{"formula": "(101̄0)-oriented LaCl₃ surface", "case": "ligand transfer Cl* + Zn(C2H5)2 → C2H5* + ZnCl(C2H5), which hands C2H5 to a top La atom (originally bonded to 8 Cl), surface unit cell of 1.96 nm²", "xc": "r2SCAN+rVV10", "bond length of the newly formed C–La bond in the product state [angstrom]": 2.66}